Calculated properties

Ag2 Al4 Cu1 (Imm2, #44), (110) face, film 11.3 angstroms in thickness / r2SCAN+D3(BJ) / electron work function 4.4 eV
Au1 Si2 Y2, (100) slab, about 10 Å thick, orientation given in the ordered crystal's axes, with lanthanum in place of the outermost yttrium / MS0 / electron work function 2.4 eV
Al1 Fe5 V4 (P4/mmm, #123), (110) face, film 4.0 angstroms in thickness / r²SCAN (remark: doubtful) / electron work function 4.4 eV
TiNiP (Pnma), (001) surface, 3.4 Å film / GGA-PBEsol / electron work function 3.6 eV
Fe1 Mn1 S2 (P-4m2, #115), two-dimensional crystal, 2L / r2SCAN+D3(BJ) (remark: doubtful) / electron work function 5.3 eV
Ba3 La1 Mg4 (P4/mmm, #123), (110) face, film 11.7 angstroms in thickness / HSEsol / electron work function 2.5 eV
Bi1 Zr1 (P4/nmm, #129), (110) face, film 11.2 angstroms in thickness / rMS-RPBEl / electron work function 3.9 eV
TiV2Mn (Immm), (100) surface, 7.3 Å film / GGA-PBEsol / electron work function 3.7 eV
Hf1 Pd1 Ta1 Ti1 (P4mm, #99), (110) face, film 6.8 angstroms in thickness / r²SCAN / electron work function 4.2 eV
Ba2 Cu6 P3 (P-62m, #189), (10-10) face, film 6.7 angstroms in thickness / r2SCAN+SOC / electron work function 2.4 eV
Eu1 Hg1 Pb1 (P6_3mc, #186), (10-10) face, film 12.9 angstroms in thickness / GGA-PBEsol / electron work function 4.2 eV
Cu2 Ga1 Pd1 Sc4 (R-3m, #166), (10-10) face, film 6.6 angstroms in thickness / HISS / electron work function 3.4 eV